At the HSE06 hybrid DFT level, the (110) surface of Ni4Zn (I4/m) (7.8 Å film) (remark: doubtful: the cells may be in different spin or electronic states, so their differences needn't come from the stated change) shows a magnetic moment of 0.57 μB per atom. At the GAM level, the Y3NiAl3Ge2(10-10) surface (P-62m) (t_film = 17.9 Å) shows a calculated band gap Eg of 0.00 eV. According to rVV10, an iodine atom occupying a selenium lattice site (site 6 of 6) in Hf4SSe6Te (P3m1) (1 in every 24 substituted) has a substitution energy of 0.35 eV. At the vdW-DF2 level, La2RuCo3 (P63/mmc) shows a N(E) within ~0.4 eV of EF of 1.580 states/eV per atom.